Calculated properties

Task: estimate the SCAN result for ferroelectric orthorhombic hafnium oxide ([010] axis strained by +1.6%, remaining dimensions unchanged).
Answer: electron effective mass 1.84 electron masses

Task: estimate the PBE+D3 result for ordered Al0.25In0.75N (space group No. 25).
Answer: theoretical band gap 0.00 eV

Q: What does HSE06 give for cobalt sulfate (space group No. 63) (pressurized to 3 GPa)?
A: The largest spin moment on one atom is 2.620 μB.
As measured, CoSO4 (α, Cmcm) at ambient pressure has an ordered moment of 3.3 μB (for Co, 4.2 K).

Task: estimate the PBEsol result for L11 NiCu.
Answer: mean Fermi velocity 3.507 10⁵ m/s